orthorhombic BFeV [Pnma, no. 62]; r2SCAN; total magnetic moment per atom 0.63 μ_B/atom
rhombohedral HfN2Zr [R-3m, no. 166], Se at an interstitial site; r2SCAN (remark: with one N atom pushed out of its site, with the framework broken); Eb of one added Se atom -7.46 eV
YMgGa [P-62m]; r2SCAN; heat of formation -0.59 eV/atom
orthorhombic O5RbTaTi [Pnma, no. 62]; r2SCAN; bulk modulus B0 79 GPa
iridarsenite (As2Ir); G0W0 with spin-orbit coupling; computed bandgap energy 1.17 eV [experiment: optical gap = 1.0 eV (arsenopyrite type, powder, 298 K, approximate value, diffuse reflectance)]
Rh3Cu2Sb [P-3m1], (11-20) surface; RPA, on RPBE's structures; adsorption energy of CO in the random phase approximation -1.60 eV
orthorhombic AsLi2NaO4 [Pmn21, no. 31]; HSE06; computed min. direct gap 6.34 eV
hexagonal In2NbS6Ta2 [P-62m, no. 189]; r²SCAN+rVV10; V/N 20.9 Å³/atom